DFT results

Calculations on Ca2GeS4 (space group P2_1) with GW (G₀W₀@r2SCAN) yield a computed largest Eg near the Fermi energy of 4.252 eV and a computed energy of the lowest unoccupied state relative to the highest occupied state of 4.252 eV. With hybrid DFT (HSE06), we obtain for a neutral Ac interstitial in AcMnOTe2 (space group C2/m) (30-atom cell) (remark: not the ground state) a net magnetic moment of the simulation cell (spin only) of 27 μB and a largest local spin magnetic moment μ_spin of 4.459 μB. Calculations on Ge_Ti in HfZrTi2N4 (space group P4/mmm) (1 out of 8) with optB88-vdW (remark: doubtful: it includes the strain energy of another functional's geometry) yield a ΔE_sub of 5.10 eV. With GFN1-xTB (tight binding), we obtain for Te_Se in TiSe (space group P-6m2) (1 out of 18) a near-Fermi-level density of states (DOS, window half-width ≈ 0.4 eV) of 3.232 states/eV per atom.